Calculated properties

the protolysis RuOF4 + HN(CH3)2 → RuO(N(CH3)2)F3 + HF (gas phase) was studied in r2SCAN-D4//ωB97X-D3(BJ) (remark: the same calculation in ωB97M-V missed its lab check on transition metals' reaction enthalpies), where its ΔrH(298 K) equals -104.4 kJ mol⁻¹.
the gas-phase ligand exchange MoO2(acac)2 + SiH3N(CH3)2 → MoO2(N(CH3)2)(acac) + SiH3OC(CH3)(CHC(CH3)(O)) (acac: acetylacetonate) was studied in PBE0-D3(BJ)//ωB97X-D3(BJ) (remark: not checked against measurements), where its ΔrH(298 K) equals 46.4 kJ mol⁻¹.
Within r2SCAN-D4//ωB97X-D3(BJ), the gas-phase abstraction MoO2(acac)2 + CH3 → MoO2(CH3C(O)CHC(CH2)O)(acac) + CH4 (acac: acetylacetonate) (remark: the same calculation in ωB97M-V missed its lab check on transition metals' reaction enthalpies) is found to have a ΔrH(298 K) of -52.2 kJ mol⁻¹.
Within PW6B95-D3(BJ)//ωB97X-D3(BJ), the gas-phase oxidative addition MoBr4 + H2O → MoH(OH)Br4 (remark: the same calculation in ωB97M-V missed its lab check on transition metals' reaction enthalpies; a species has a lower, rearranged form; the path may end in a higher isomer of the product) is found to have a ΔrH(298 K) of 109.9 kJ mol⁻¹.
the gas-phase oxidative addition IrCp + H2O → IrHCp(OH) was studied in ωB97M-V//ωB97X-D3(BJ) (remark: this method missed its lab check on transition metals' reaction enthalpies; strong spin-orbit coupling is left out), where its ΔrH(298 K) equals -264.3 kJ mol⁻¹, its Gibbs free energy of the products relative to the reactants at 100 °C and 1 bar equals -198.2 kJ mol⁻¹, its Gibbs free energy of the products relative to the reactants at 200 °C and 1 bar equals -180.5 kJ mol⁻¹, its Gibbs free energy of the products relative to the reactants at 300 °C and 1 bar equals -163.0 kJ mol⁻¹ and its Gibbs free energy of the products relative to the reactants at 400 °C and 1 bar equals -145.6 kJ mol⁻¹.
Within ωB97M-V//ωB97X-D3(BJ), the reaction of MoO2Br2 with PH3 to form MoO2(PH2)Br and HBr in the gas phase (remark: this method missed its lab check on transition metals' reaction enthalpies) is found to have a ΔrH(298 K) of 81.1 kJ mol⁻¹, a Gibbs free energy of the products relative to the reactants at 100 °C and 1 bar of 79.5 kJ mol⁻¹, a Gibbs free energy of the products relative to the reactants at 200 °C and 1 bar of 78.7 kJ mol⁻¹, a Gibbs free energy of the products relative to the reactants at 300 °C and 1 bar of 77.8 kJ mol⁻¹ and a Gibbs free energy of the products relative to the reactants at 400 °C and 1 bar of 76.6 kJ mol⁻¹.
Within r2SCAN-D4//ωB97X-D3(BJ), the gas-phase insertion Si(CH3)4 + SiCl2 → CH3Si(CH3)2SiCl2CH3 is found to have a ΔrH(298 K) of -167.9 kJ mol⁻¹.
Within ωB97M-V//ωB97X-D3(BJ), the gas-phase protolysis Rh(CH2CHCH2)(CO)2 + CH3SH → Rh(CH3S)(CO)2 + CH3CHCH2 (remark: this method missed its lab check on transition metals' reaction enthalpies) is found to have a ΔrH(298 K) of 33.7 kJ mol⁻¹, a Gibbs free energy of the products relative to the reactants at 100 °C and 1 bar of 30.3 kJ mol⁻¹, a Gibbs free energy of the products relative to the reactants at 200 °C and 1 bar of 29.5 kJ mol⁻¹, a Gibbs free energy of the products relative to the reactants at 300 °C and 1 bar of 28.8 kJ mol⁻¹ and a Gibbs free energy of the products relative to the reactants at 400 °C and 1 bar of 28.2 kJ mol⁻¹.
Within ωB97M-V//ωB97X-D3(BJ), the gas-phase protolysis Ti(CH3)(NH2)Cp2 + NH3 → Ti(NH2)2Cp2 + CH4 (remark: this method missed its lab check on transition metals' reaction enthalpies) is found to have a ΔrH(298 K) of -54.0 kJ mol⁻¹, a Gibbs free energy of the products relative to the reactants at 100 °C and 1 bar of -54.2 kJ mol⁻¹, a Gibbs free energy of the products relative to the reactants at 200 °C and 1 bar of -54.2 kJ mol⁻¹, a Gibbs free energy of the products relative to the reactants at 300 °C and 1 bar of -54.2 kJ mol⁻¹ and a Gibbs free energy of the products relative to the reactants at 400 °C and 1 bar of -54.2 kJ mol⁻¹.
Within r2SCAN-D4//ωB97X-D3(BJ), the gas-phase abstraction Mo((CH3)3CN)2(N(CH3)2)2 + OH → Mo(CH3C(CH2)(CH3)N)((CH3)3CN)(N(CH3)2)2 + H2O (remark: the same calculation in ωB97M-V missed its lab check on transition metals' reaction enthalpies; a species has a lower, rearranged form) is found to have a ΔrH(298 K) of -70.9 kJ mol⁻¹.
Within PW6B95-D3(BJ)//ωB97X-D3(BJ), the gas-phase protolysis Pt(CH3)2(NH2)Cp + NH3 → Pt(CH3)(NH2)2Cp + CH4 (remark: the same calculation in ωB97M-V missed its lab check on transition metals' reaction enthalpies) is found to have a ΔrH(298 K) of 26.9 kJ mol⁻¹.
Within PW6B95-D3(BJ)//ωB97X-D3(BJ), the gas-phase ligand exchange ScHBr2 + SiH4 → ScH2Br + SiH3Br (remark: not checked against measurements) is found to have a ΔrH(298 K) of 147.0 kJ mol⁻¹.
Within ωB97M-V//ωB97X-D3(BJ), the vapor-phase ligand metathesis of Ni(CH2CHCH2)2 with GeH4 giving NiH(CH2CHCH2) and GeH3CH2CHCH2 (remark: not checked against measurements) is found to have a ΔrH(298 K) of 145.3 kJ mol⁻¹, a Gibbs free energy of the products relative to the reactants at 100 °C and 1 bar of 121.4 kJ mol⁻¹, a Gibbs free energy of the products relative to the reactants at 200 °C and 1 bar of 115.1 kJ mol⁻¹, a Gibbs free energy of the products relative to the reactants at 300 °C and 1 bar of 108.9 kJ mol⁻¹ and a Gibbs free energy of the products relative to the reactants at 400 °C and 1 bar of 102.7 kJ mol⁻¹.
Within PW6B95-D3(BJ)//ωB97X-D3(BJ), the gas-phase protolysis Ni(CH2CHCH2)Cp + (CH3)3CNH2 → Ni((CH3)3CNH)Cp + CH3CHCH2 (remark: the same calculation in ωB97M-V missed its lab check on transition metals' reaction enthalpies) is found to have a ΔrH(298 K) of 34.9 kJ mol⁻¹.
the gas-phase abstraction Ru(CH2CHCH2)2(cod) + CH3 → Ru(cyclo[CH2CH2CHCHCH2CHCHCH])(CH2CHCH2)2 + CH4 (cod: 1,5-cyclooctadiene) was studied in r2SCAN-D4//ωB97X-D3(BJ) (remark: the same calculation in ωB97M-V missed its lab check on transition metals' reaction enthalpies), where its ΔrH(298 K) equals -35.0 kJ mol⁻¹.
the vapor-phase ligand metathesis of Ti(CH3)Cl3 with SiH(CH3)3 giving TiH(CH3)Cl2 and SiCl(CH3)3 was studied in PBE0-D3(BJ)//ωB97X-D3(BJ) (remark: not checked against measurements), where its ΔrH(298 K) equals 78.3 kJ mol⁻¹.